splitting of surface-bound Mo(NH<sub>2</sub>)Cl<sub>5</sub> into surface-bound Mo(NH)Cl<sub>5</sub> and one hydrogen adatom on the (001) face of beta-Mo<sub>2</sub>N terminated by molybdenum and nitrogen / rev-vdW-DF2 (remark: this method puts whole depositions too far uphill) / reaction energy for separately adsorbed reactants and products 0.12 eV
anatase TiO2 with 1 Al for Ti and 1 V for Ti in 8 formula units, lowest arrangement found, stress-free / r²SCAN+rVV10 (remark: this method missed its lab check; these methods wrongly put other TiO2 phases below rutile) / energy difference ΔE relative to the rutile structure 31.0 meV per formula unit